Calculated properties

alpha-Al2O3 (R-3c), Si on O's site, charge +4, Si relaxed off the site, like an interstitial beside a vacancy, no free-carrier scattering, averaged over directions / HSE06 (partly with r2SCAN force constants) + T-matrix and Boltzmann transport (remark: the same calculation in r2SCAN missed its lab check on dopants that give free carriers; the defect's scattering is probably a little low) / κ_lat(300 K) at a defect concentration of 1×10¹⁷ cm⁻³ 37.3 W/(m·K) / κ_lat(300 K) at a defect concentration of 1×10¹⁸ cm⁻³ 37.0 W/(m·K) / phononic thermal conductivity at 300 K with 1 × 10¹⁹ defects per cubic centimetre 34.8 W/(m·K) / lattice thermal conductivity κL (300 K, 1e20 defects/cm³) 24.0 W/(m·K) / phonon heat conductivity for 1 × 10²¹ defects per cubic centimeter at 300 K 11.1 W/(m·K)